DFT results

Q: What does harmonic transition-state theory on r²SCAN+rVV10//rev-vdW-DF2 give for CH3CH2CH2* → CH3CHCH2* + H* on Mo(111) (remark: the same calculation in rev-vdW-DF2 missed its lab check on barriers)?
A: The decadic logarithm of the forward rate coefficient in s⁻¹ at 200 °C is 9.2, the decadic logarithm of the forward rate coefficient in s⁻¹ at 300 °C is 9.9, the decadic logarithm of the forward rate coefficient in s⁻¹ at 400 °C is 10.3 and the 300 °C reverse rate constant per site at unit coverages, log10(k/s⁻¹) is 5.2.

Q: What does harmonic transition-state theory on rev-vdW-DF2 give for the surface reaction cyclo[C(CC)CCC(CH)CHCH](ads) → cyclo[C(C)CCC(CC)CHCH](ads) + H(ads) on Ru(10-15) (remark: this method missed its lab check on barriers)?
A: The decadic logarithm of the forward rate coefficient in s⁻¹ at 200 °C is 5.7, the decadic logarithm of the forward rate coefficient in s⁻¹ at 300 °C is 7.1, the decadic logarithm of the forward rate coefficient in s⁻¹ at 400 °C is 8.0 and the 300 °C reverse rate constant per site at unit coverages, log10(k/s⁻¹) is 7.4.

Task: estimate the harmonic transition-state theory on r²SCAN+rVV10//rev-vdW-DF2 result for the reaction Rh(cod)(Cp)* + O* → Rh(cod)* + cyclo[CH(O)CHCHCHCH]* on Rh(111) (cod: 1,5-cyclooctadiene) (remark: the same calculation in rev-vdW-DF2 missed its lab check on barriers; the energy of spin polarization is rev-vdW-DF2's; only an estimate, as no saddle converged; the slab's lower magnetic state isn't used).
Answer: log10 of the forward rate coefficient in s⁻¹ per surface site at 200 °C, for unit coverages of the reactants 1.2, log10 of the forward rate coefficient in s⁻¹ per surface site at 300 °C, for unit coverages of the reactants 3.2, log10 of the forward rate coefficient in s⁻¹ per surface site at 400 °C, for unit coverages of the reactants 4.6 and 300 °C reverse rate constant per site at unit coverages, log10(k/s⁻¹) -5.9

Task: estimate the harmonic transition-state theory on optB88-vdW//rev-vdW-DF2 result for the reaction MoO(NH2)Cl4* + H* → MoO(NH2)Cl3* + HCl* on Mo/N-terminated β-Mo2N(001) (remark: the same calculation in rev-vdW-DF2 missed its lab check on barriers; a much lower path may exist; only an estimate, as no saddle converged).
Answer: log10 of the forward rate coefficient in s⁻¹ per surface site at 200 °C, for unit coverages of the reactants 0.5, log10 of the forward rate coefficient in s⁻¹ per surface site at 300 °C, for unit coverages of the reactants 2.9, log10 of the forward rate coefficient in s⁻¹ per surface site at 400 °C, for unit coverages of the reactants 4.6 and 300 °C reverse rate constant per site at unit coverages, log10(k/s⁻¹) -3.1

Q: What does harmonic transition-state theory on optB88-vdW//rev-vdW-DF2 give for the reaction SiBr2N(CH3)2* → SiBrN(CH3)2* + Br* on Si-terminated hexagonal MoSi2(10-11) (remark: the same calculation in rev-vdW-DF2 missed its lab check on barriers)?
A: The decadic logarithm of the forward rate coefficient in s⁻¹ at 200 °C is 11.2, the decadic logarithm of the forward rate coefficient in s⁻¹ at 300 °C is 11.5 and the decadic logarithm of the forward rate coefficient in s⁻¹ at 400 °C is 11.7.

Task: estimate the harmonic transition-state theory on optB88-vdW//rev-vdW-DF2 result for PF2* ⟶ PF* + F* at the Ni-terminated (100) facet of δ-phase Ni2Si (lattice constants b < a < c) (remark: the same calculation in rev-vdW-DF2 missed its lab check on barriers).
Answer: decadic logarithm of the forward rate coefficient in s⁻¹ at 200 °C 2.9, decadic logarithm of the forward rate coefficient in s⁻¹ at 300 °C 4.6, decadic logarithm of the forward rate coefficient in s⁻¹ at 400 °C 5.8 and 300 °C reverse rate constant per site at unit coverages, log10(k/s⁻¹) 2.4

Task: estimate the harmonic transition-state theory on RPBE//rev-vdW-DF2 result for the reaction Co(Cp)* → Co* + (Cp)* on Co/Si-terminated CoSi2(110).
Answer: decadic logarithm of the forward rate coefficient in s⁻¹ at 200 °C 12.1, decadic logarithm of the forward rate coefficient in s⁻¹ at 300 °C 12.4, decadic logarithm of the forward rate coefficient in s⁻¹ at 400 °C 12.7 and 300 °C reverse rate constant per site at unit coverages, log10(k/s⁻¹) 8.8